With r2SCAN+rVV10, we obtain for Fe3CoNi12 (space group P4/mmm) (remark: doubtful: it includes the strain energy of another functional's geometry) an enthalpy of formation of -0.09 eV atom⁻¹.

Calculations on Mn$_{7}$FeAl$_{8}$ (space group Fd$\bar{3}$m) (far pair) with HSE06 yield a DOS near E$_{F}$ (about ±0.4 eV) of 0.348 states/eV per atom, a spin polarisation of the electronic states near the Fermi level of -44.50 %, a net spin magnetic moment per cell of 51.2 Bohr magnetons and a maximum site-projected spin moment of 3.459 Bohr magnetons.